First-principles data

We ran RPBE on C_i in bcc W at the asymmetric Σ75 GB (3 -4 0)/(2 -11 10), 52.2° (site 17 of 135, sorted from most to least stable with an ML potential, 0.66 solute atoms nm⁻²) (remark: not checked against measurements) and found that its segregation energy E_seg, referenced to the lowest-energy site in bulk W (negative means segregation is favorable) is -2.12 eV.